First-principles data

When anhydrous lithium hydroxide [P4/nmm, tetragonal] is calculated with the Bethe-Salpeter equation for an X-ray absorption spectrum (on r²SCAN's bands), the cross-section at the first peak of the O K edge by the Bethe-Salpeter equation is 1.556 Mb.